Calculated properties

| Crystal | Symmetry | System | Theory | Remark | Calculated electronic band gap [eV] | lab value |
|---|---|---|---|---|---|---|
| orthorhombic O8Pt2SSe | Amm2, orthorhombic | - | r²SCAN | - | 0.4 | - |
| rhombohedral MoPd3Se8 | R-3, rhombohedral | - | HSE | - | 0.0 | - |
| trigonal AcMgO6Re(11-20) surface | P312, trigonal | 7.9 Å thick layer | HSE | - | 2.2 | - |
| tetragonal BaCaPb(100) surface | P4/nmm, tetragonal | 10.5 Å thick layer | N12-SX | - | 0.3 | - |
| tetragonal CrMo4Ta3(110) surface | P4/mmm, tetragonal | 4.5 Å thick layer | HSE | - | 0.0 | - |
| AlIn2Se3 | P1 | sheet, 2 layers | r2SCAN+D3(BJ) | - | 2.0 | - |
| hexagonal AsAu2PSr2(11-20) surface | P-6m2, hexagonal | 6.6 Å thick layer | sX-LDA | doubtful: the gap is so narrow that the bands may be crossed or inverted | 0.1 | - |
| cubic RuTaV2(110) surface | F-43m, cubic | 6.5 Å thick layer | HSE | - | 0.0 | - |
| RuNbO4 | P-421m | - | HSE | - | 0.0 | - |
| tetragonal RuTa2(001) surface | I4/mmm, tetragonal | 9.7 Å thick layer | PBEsol+DMFT | - | 0.0 | - |
| trigonal BaBi2O6(10-11) surface | P-31m, trigonal | 14.8 Å thick layer | r2SCAN+rVV10 | - | 1.6 | bulk BaBi2O6 (P-31m): optical gap = 2.6 eV (diffuse reflectance) |
| Mg2AuAg | Fm-3m | - | TM | - | 0.0 | - |